Computed values

- Mo thermal ALD on Mo(110) with Mo(CO)6 as the precursor and CH3OH as the co-reactant, doses: 10 Pa for 2 s then 100 Pa for 10 s, with 5 s purges: a mean-field microkinetic model on r²SCAN+rVV10//rev-vdW-DF2 (worse than guessing on published processes) (remark: this model missed its lab check; the model has no sink for the precursor's carbon, so any that stays limits growth; saturation is unsure, as dense layers rebuild the surface; no growth of Mo, with solid C favoured; that may be false, as this functional puts deposition too far uphill; not yet steady) net Mo growth per cycle (100 °C) 0.0067 atoms/nm²
- uncovered (110) face of tungsten, Cl atom (bonded to 3 W of the surface; one of 2 alike) of reacted BCl3 (split into BCl (on W) and 2 × Cl (on W)), coverage 0.88 per nm²: r²SCAN+rVV10 (remark: other products may be lower) shortest bond length Cl-W (to the surface) 2.46 Å, longest bond length Cl-W (to the surface) 2.61 Å, height above the adsorbate-free surface's top heavy atom 1.9 Å
- hydroxylated monoclinic ZrO2 (-111) surface with a bridging OH density of 4.5 nm⁻², reaction [C4H8O]H* + Hf(NMe2)4 → [C4H8O]Hf(NMe2)3* + HNMe2 (Hf(NMe2)4 = tetrakis(dimethylamido)hafnium) at a full inhibitor layer of butanal (bound by butanal + H* → C4H9O*; 3.0 per nm²), less one molecule per cell,, 1.33 nm² cell, gas at 10 Pa: transition-state theory on rev-vdW-DF2//r²SCAN+rVV10 (remark: not checked against measurements; an unconfirmed saddle; with estimated vibrations) log10 of the rate constant of the reaction from the adsorbed state in s⁻¹ (250 °C) 4.5
- gas-phase dissociative electron attachment e⁻ + SiMe3(NC4H8) → SiMe3 + NC4H8⁻, ligand: pyrrolidino: PBE0-D3(BJ)//ωB97X-D3(BJ) (remark: not checked against measurements) thermochemical threshold energy at 0 K 3.39 eV
- alpha-quartz SiO2 (P3221), As on Si's site next to interstitial F, charge +1, spin 1/2, about C1 symmetry, nucleus: O with 2 Si at 1.65 Å, 1.93 Å from the atom with the most spin: PBEsol on HSE06 geometries isotropic ¹⁷O hyperfine coupling a -87.4 MHz, axial ¹⁷O hyperfine coupling b (A∥ = a + 2b) -65.0 MHz, quadrupole coupling eQVzz/h of ¹⁷O 7.02 MHz, net spin on the atom (in its Voronoi cell) 0.392 electrons
- CO adsorbed on bare Al(111), coverage 0.91 per nm², intact: RPBE (remark: the same calculation in r2SCAN+rVV10 missed its lab check) adsorption energy (negative if bound) -0.23 eV
- nitrogen substituting for oxygen in amorphous indium gallium zinc oxide (In:Ga:Zn = 1:3:2), mean over sites, Fermi level at the conduction band minimum, against ½N2 and ½O2: HSE06 (remark: a learned potential made the glass; not checked against measurements, and a related check on crystals missed; a single hole may be bound too weakly) formation energy (charge 0) 4.73 eV
- Ti on free-standing graphene with an N_4 divacancy (N substituting rim carbons): RPBE on r²SCAN+rVV10 geometries (remark: not checked against measurements; leaving the opening costs more) barrier to pass through the sheet from where it lands 0.57 eV
- an isolated pair of neutral Nb and Rh atoms, lowest electronic state found, head-on collision, by centre-of-mass energy: scalar-relativistic ωB97M-V (remark: not checked against measurements) distance of closest approach (at 1000 eV) 0.679 Å, distance of closest approach (at 3000 eV) 0.4811 Å
- substitutional N at the O site in orthorhombic Hf0.5Zr0.5O2 between TiN(111) electrodes with an excess of 5.6 O per nm², 6.3 Å from the electrode's outer plane at interface 1, in the orthorhombic Hf0.5Zr0.5O2, at a site bonded to 2 Hf + 1 Zr, 6.3×10¹³ per cm²: LAK (remark: one site in one model; the defect moves or rebonds away from this site) number of Bader electrons that the electrode gains from the defect -0.38, Bader charge of the N atom -1.75 e
- gaseous CuO2, name: copper dioxide: ωB97X-D3(BJ) (remark: a ground state's spin is unsure) zero-point energy 0.098 eV
- vacancy-compensated Ga-doped Pca2₁ HfO2, Ga on 18.8% of cation sites and vacancies on 4.69% of O sites, stress-free, one quasi-random Hf26Ga6O61 cell: LDA (remark: not checked against measurements) lattice constant a 5.149 Å, lattice constant b 4.952 Å, lattice constant c 4.992 Å
- hydroxylated (001) surface of monoclinic HfO2 with 7.6 bridging OH groups per nm², O atom (in C2H3O2; bonded to C, and to Hf of the surface) of reacted acetic acid (split into C2H3O2 (on Hf) and H (on O)), coverage 0.95 per nm²: r²SCAN+rVV10 (remark: other products may be lower) bond length O-C 1.28 Å, bond length O-Hf (to the surface) 2.16 Å, height above the adsorbate-free surface's top heavy atom 0.9 Å
- gas-phase reaction Ta(NtBu)(NEtMe)3 + H2O → Ta(NtBu)(NEtMe)2(OH) + HNEtMe: r²SCAN-D4//PBE0-D3(BJ) (remark: not checked against measurements; the reactants first form a complex; the barrier from the reactants' complex may be much higher) activation enthalpy at 298 K (one step, from separated reactants) -18.0 kJ/mol
- SiBr2CH3* decomposition to SiBrCH3* + Br* on the Si termination of C49-TiSi2(021) in the a < c < b cell setting: harmonic transition-state theory on r²SCAN+rVV10//rev-vdW-DF2 (remark: the same calculation in rev-vdW-DF2 missed its lab check on barriers; no saddle, as the path falls straight to the products) log10 of the forward rate constant in s⁻¹ (200 °C) 8.4, log10 of the forward rate constant in s⁻¹ (300 °C) 9.2, log10 of the forward rate constant in s⁻¹ (400 °C) 9.8, log10 of the backward rate constant in s⁻¹ (300 °C, per site at unit coverages) 2.9
- clean RuAl(110), Si atom (in C2H6Si; bonded to 2 C, and to 2 Ru of the surface) of reacted SiHMe3 (split into C2H6Si (on Ru), H (on Ru) and CH3 (on Ru)), coverage 1.00 per nm²: PBEsol ΔSCF on r²SCAN+rVV10 geometries (remark: not checked against measurements; other products may be lower) core-level Si 2p3/2 binding-energy shift (relative to Si bonded to H and 3 C in gaseous SiHMe3, after adding the adsorbate-free surface's work function) -1.74 eV
- surface step Sc(CH3NCH2)(ads) → Sc(ads) + CH3NCH2(ads) on Al3Sc(111) with mixed Al/Sc termination: harmonic transition-state theory on rev-vdW-DF2 (remark: this method missed its lab check on barriers; the saddle is mainly another motion than the bond's breaking) log10 of the forward rate constant in s⁻¹ (200 °C) 2.2, log10 of the forward rate constant in s⁻¹ (300 °C) 4.0, log10 of the forward rate constant in s⁻¹ (400 °C) 5.3, log10 of the backward rate constant in s⁻¹ (300 °C, per site at unit coverages) 8.3
- CH3NH2 adsorbed on the (110) facet of Al3Ta with Al as the terminating layer: detailed balance with unit sticking on optB88-vdW//rev-vdW-DF2 (remark: the same calculation in rev-vdW-DF2 missed its lab check on binding energies) log10 of the desorption rate constant in s⁻¹ (200 °C) 5.6, log10 of the desorption rate constant in s⁻¹ (300 °C) 7.5, log10 of the desorption rate constant in s⁻¹ (400 °C) 8.7
- cleavage by aqueous OH⁻ of the Si–N bond in the hydrogen-rich nitride or polysilazane cluster model SiH3-NHSiH3, 3 further explicit waters, etchant at 1 mol/L, associative path: r²SCAN-D4/SMD//B3LYP-D4 (remark: this method missed its lab check; the change with temperature is unreliable; ωB97M-V's Si-N barriers are far below those from measured etch rates) log10 of the Eyring rate per bond in s⁻¹ (80 °C, 1 mol/L of etchant) 5.7
- the aqueous conversion of [Fe(OH)3(H2O)]⁻ (tetrahedral, quintet) to [Fe(OH)3(H2O)2]⁻ (trigonal bipyramidal, quintet), balanced by liquid water: ωB97M-V/SMD//B3LYP-D4 with 12 explicit outer waters and a learned potential's vibrations (remark: not checked against measurements; unsure by about 10 kJ/mol) standard Gibbs energy change at 25 °C 7.0 kJ/mol
- dirhodium phosphide (Fm-3m, #225): r2SCAN (remark: not checked against measurements) electron-phonon coupling constant λ 0.183, transport electron-phonon coupling constant λ_tr 0.171, logarithmic average phonon energy ω_log 19.8 meV
- gas-phase dissociative ionization e⁻ + Rh(chd) → Rh + chd⁺ + 2 e⁻, chd: 1,3-cyclohexadiene: B2GP-PLYP-D3(BJ)//ωB97X-D3(BJ) (remark: not checked against measurements; a ground state's spin is unsure; an atom's spin-orbit lowering may be too small) thermochemical threshold energy at 0 K 10.16 eV
- asymmetric (-5 -3 4)/(-3 2 1) boundary between θ-CuAl2 grains misoriented by 31° with oxygen in interstitial boundary sites, site ranked 12 of 88 from the most stable by a learned potential, 0.91 solute atoms per nm²: LAK + Landauer transport (remark: the same calculation in r2SCAN missed its lab check on pure metals' clean boundaries) specific resistance added to the clean boundary's 0.053 fΩ m², specific resistance 1.09 fΩ m², mean electron reflection probability (incident from the (-5 -3 4) grain) 51.0 %, mean electron reflection probability (incident from the (-3 2 1) grain) 49.5 %, Landauer conductance per area 0.4622 ×10¹⁵ S/m²
- cluster of 6 Ni atoms on Cu(111), lowest heaped or upright form: r²SCAN+rVV10 shortest Ni-Ni distance within the cluster 2.32 Å, shortest distance to a surface Cu atom 2.34 Å, net Bader charge on the cluster 0.10 e, net Hirshfeld spin moment on the cluster 5.5 μB, adhesion energy against the free cluster frozen in this shape (positive if bound) 9.53 eV
- N-for-O substitution in amorphous In-Zn oxide with 1 In to every 3 Zn, at an O site originally bonded to Zn at 2.02 Å, In at 2.11 Å, In at 2.11 Å, In at 2.45 Å: HSE06 (remark: a learned potential made the glass; not checked against measurements, and a related check on crystals missed; a single hole may be bound too weakly; one site in one model) effective correlation energy U 0.22 eV
- BaTl2 (P6_3/mmc, #194), r2SCAN structure: r²SCAN + SOC product ρλ of resistivity and mean free path (constant mean free path, along a) 134 ×10⁻¹⁶ Ω m², product ρλ of resistivity and mean free path (constant mean free path, along c) 188 ×10⁻¹⁶ Ω m², product ρλ of resistivity and mean free path (constant mean free path, from the conductivity's mean over directions) 148 ×10⁻¹⁶ Ω m²
- dissociation of adsorbed IrF into adsorbed Ir and adsorbed F on Al/Ir-terminated IrAl(110): harmonic transition-state theory on r²SCAN+rVV10//rev-vdW-DF2 (remark: the same calculation in rev-vdW-DF2 missed its lab check on barriers) log10 of the forward rate constant in s⁻¹ (200 °C) 1.5, log10 of the forward rate constant in s⁻¹ (300 °C) 3.4, log10 of the forward rate constant in s⁻¹ (400 °C) 4.8, log10 of the backward rate constant in s⁻¹ (300 °C, per site at unit coverages) 6.2
- La(OH)4(H2O)⁻ (aq), distorted trigonal bipyramidal, singlet: ωB97M-V/SMD//B3LYP-D4 with no outer waters lowest Wiberg bond order from La to hydroxide 0.54, highest Wiberg bond order from La to hydroxide 0.60, Wiberg bond order from La to water 0.18
- bare a-Al2O3, surface Al atom (bonded to 4 O, and to C of the adsorbate; 0.9 Å below the adsorbate-free surface's top heavy atom) beside reacted AlMe3 (split into C2H6Al (on Al and O) and CH3 (on Al)), coverage 0.90 per nm²: HSE06 ΔSCF on r²SCAN+rVV10 geometries (remark: its lab check passed, but had no case like this; one small patch, and a learned potential made the glass; its calibration, in a metal, may not carry over; other products may be lower) core-level Al 2p3/2 binding energy (from the vacuum level of the adsorbate-free surface, calibrated to one measured line) 79.56 eV
- a-InGaO (In:Ga = 1:1), O atom (bonded to 4 In; 3.67 Å from the defect) at an O vacancy (charge 0; the missing O was bonded to 4 In; nearest metals In at 1.7 Å, In at 2.1 Å, In at 2.5 Å, In at 2.6 Å and Ga at 3.8 Å): r2SCAN (remark: not checked against measurements; a learned potential made the glass; includes a lasting rearrangement of the glass; with the core hole its sign may differ) initial-state O 1s binding-energy shift (relative to its element's mean in the defect-free film) 0.18 eV, initial-state O 1s binding-energy shift (relative to the same atom without the defect) -0.06 eV
- α-beryllium monoxide, Co_i center: HSE06 (remark: the guest may have taken a host atom's site) distance from the Co atom to its nearest neighbour, O (charge +2) 1.81 Å
- gaseous WI2, name: tungsten diiodide: ωB97M-V//ωB97X-D3(BJ) W 5d share of the extra electron's orbital in the relaxed anion 74 %, I 5p share of the extra electron's orbital in the relaxed anion 24 %, root-mean-square radius of the extra electron's orbital in the relaxed anion 1.9 Å